Calculated properties

## Si, substitutional cobalt, charge 0, spin 1/2, about C3v symmetry, nucleus: Co with 4 Si at 2.31 to 2.33 Å, part of the defect and with the most spin
PBEsol on HSE06 geometries results
remark: not checked against measurements; not fully relaxed; another electronic state than HSE06's; may be spin-contaminated
quadrupole coupling eQVzz/h of ⁵⁹Co: -63.1 MHz